r2SCAN gives tetragonal Hf2GaBi3 (P-4m2, #115) an average QTAIM atomic volume of Hf of 16.7 Å^3, an average QTAIM atomic volume of Ga of 20.1 Å^3 and an average QTAIM atomic volume of Bi of 30.3 Å^3.

r2SCAN+rVV10 gives monoclinic K3TlS3 (C2/m, #12) a V_zz(Tl) of 28.9 ×10²¹ V/m² and a Tl quadrupolar asymmetry parameter η_Q of 0.58.

r2SCAN+U+rVV10 gives monoclinic FeGe2F6 (C2/c, #15) a number of electrons in occupied 2p states per F atom of 5.6 and a centroid of the occupied F 2p PDOS (E_VBM = 0) of -5.50 eV.

r2SCAN predicts that rhombohedral La4Mg3In (R-3m, #166) has an ε_2^inter(0.5 eV) of 39, an ε_2^inter(0.75 eV) of 25, an ε_2^inter(1 eV) of 39, an ε_2^inter(1.25 eV) of 33, an ε_2^inter(1.5 eV) of 28 and an ε_2^inter(2 eV) of 20.

r2SCAN predicts that tetragonal MnNiIr2 (P4/mmm, #123) has a Mn–Ir nearest-neighbor distance of 2.61 angstrom and a Ni–Ir nearest-neighbor distance of 2.61 angstrom.

r2SCAN gives Cs2RbYF6 (Fm-3m) an energy separation between the two highest valence bands of 0.00 eV.

r2SCAN gives rhombohedral CaHf2Ni9 (R-3m, #166) a saturation magnetisation μ_0M_s of 0.11 T and a spin polarisation P(E_F) of -51 %.

r2SCAN+rVV10 gives triclinic C8H20Cu4N2O18P4 (P-1, #2) a H–O nearest-neighbor distance of 0.97 angstrom, a H–C nearest-neighbor distance of 1.08 angstrom, a N–C nearest-neighbor distance of 1.33 angstrom, a C–O nearest-neighbor distance of 1.45 angstrom, a P–O nearest-neighbor distance of 1.51 angstrom and a Cu–O nearest-neighbor distance of 1.92 angstrom.

r2SCAN predicts that orthorhombic MnFeB (Pmma, #51) has a NN B–B separation of 1.87 angstrom, a Fe–B nearest-neighbor distance of 2.09 angstrom and a Mn–B nearest-neighbor distance of 2.22 angstrom.

r2SCAN predicts that rhombohedral Y2CSe (R3m, #160) has a V_zz(C) of 0.24 ×10²¹ V/m², a C quadrupolar asymmetry parameter η_Q of 0.00, a V_zz(Se) of 4.63 ×10²¹ V/m² and a Se quadrupolar asymmetry parameter η_Q of 0.00.

r2SCAN gives NiCu4Zn15 (P4/mmm) an absorption cross section per unit volume of a small sphere in water from 400 to 700 nm of 12 μm²/μm³ and an absorption cross section per unit volume of a small sphere in water from 700 to 1350 nm of 2.9 μm²/μm³.

r2SCAN gives monoclinic Hf2Pd4Cu3 (C2/m, #12) a reflectance at 450 nm of 52 %, a reflectance at 550 nm of 49 %, a reflectance at 633 nm of 52 % and a reflectance at 650 nm of 52 %.

r2SCAN+rVV10 gives C10H11NO3S (P-1) a m*_DOS (electrons) of 21 m0, an effective density of states in the conduction band at room temperature of 2.3e+21 cm⁻³, a splitting between the lowest and second-lowest conduction bands of 0.06 eV, a valence-band hole effective mass of 6.1 m0, a hole DOS mass m_dh of 7.1 m0 and a valence-band effective DOS at room temperature of 4.7e+20 cm⁻³.

r2SCAN gives Nb4GaSiC2 (P-6m2) an absorption cross section per unit volume of a small sphere in water from 400 to 700 nm of 12 μm²/μm³ and an absorption cross section per unit volume of a small sphere in water from 700 to 1350 nm of 4.8 μm²/μm³.

HSE06 gives tetragonal UGeS (P4/nmm, #129) a theoretical band gap E_g of 0.00 eV.

r2SCAN+U gives cubic K2MnVF6 (Fm-3m, #225) an energy above the convex hull of 3 meV/atom and a density ρ of 3.44 g/cm3.

r2SCAN predicts that rhombohedral CaGe3 (R-3m, #166) has a formation energy from the elements of -0.22 eV per atom.

r2SCAN+U+rVV10 gives monoclinic Bi2FeF8 (C2/m, #12) a number of electrons in occupied 2p states per F atom of 5.6 and a centroid of the occupied F 2p PDOS (E_VBM = 0) of -4.65 eV.

r2SCAN predicts that monoclinic TaPd3Au4 (C2/m, #12) has an ε_2^inter(3 eV) of 16 and an ε_2^inter(5 eV) of 6.8.

r2SCAN gives tetragonal Fe2AlGe (P4/mmm, #123) a formation energy from the elements of 0.01 eV per atom.

r2SCAN+rVV10 predicts that triclinic AgPuH2Cl8 (P-1, #2) has a V_zz(Ag) of -11.9 ×10²¹ V/m², an Ag quadrupolar asymmetry parameter η_Q of 0.16, a V_zz(H) of 2.20 ×10²¹ V/m², a H quadrupolar asymmetry parameter η_Q of 0.03, a magnitude of the H quadrupole coupling constant of 0.152 MHz and a highest NQR transition frequency for H of 0.115 MHz.

r2SCAN+rVV10 gives monoclinic MgPuCl6 (C2/m, #12) a V/N of 26.2 Å³/atom.

r2SCAN gives rhombohedral YPd4Zn2Al (R-3m, #166) a number of electrons in occupied 4d states per Y atom of 2.1, a DOS-weighted average of E − E_F over occupied Y 4d states of -2.93 eV, a number of electrons in occupied 4d states per Pd atom of 9.4, a DOS-weighted average of E − E_F over occupied Pd 4d states of -3.50 eV, a number of electrons in occupied 3d states per Zn atom of 10 and a DOS-weighted average of E − E_F over occupied Zn 3d states of -7.45 eV.

r2SCAN gives monoclinic CsLa(NH2)4 (Cc, #9) a number of electrons in occupied 2p states per N atom of 4.3, a centroid of the occupied N 2p PDOS (E_VBM = 0) of -2.53 eV, a number of electrons in occupied 1s states per H atom of 0.4 and a centroid of the occupied H 1s PDOS (E_VBM = 0) of -5.53 eV.